| Crystal | System | Theory | Remark | Result |
|---|---|---|---|---|
| bond-breaking step Si2H6* → SiH3SiH2* + H* on chlorine-precovered molybdenum (110), 8.9 Cl nm⁻² | 1.12 nm² of surface per periodic cell | harmonic transition-state theory on rev-vdW-DF2 | this method missed its lab check on clean surfaces' barriers; an adsorbed state may be short-lived; the layer rearranges into a higher form than its reference, and a lower one may exist; the barrier may be far too high, as the top wasn't joined to the reactant; getting through the layer probably has a higher barrier; no saddle, as the path falls straight to the products | log10 of the forward rate constant in s⁻¹ (200 °C) 4.4; log10 of the forward rate constant in s⁻¹ (300 °C) 5.4; log10 of the forward rate constant in s⁻¹ (400 °C) 6.1 |
| surface reaction Ru(CH2CHCHCH2)_ads → Ru(CH2CHCHCH)_ads + H_ads on single-crystal Ru(10-11) | - | harmonic transition-state theory on RPBE//rev-vdW-DF2 | - | log10 of the forward rate constant in s⁻¹ (200 °C) 9.8; log10 of the forward rate constant in s⁻¹ (300 °C) 10.3; log10 of the forward rate constant in s⁻¹ (400 °C) 10.6; log10 of the backward rate constant in s⁻¹ (300 °C, per site at unit coverages) 7.3 |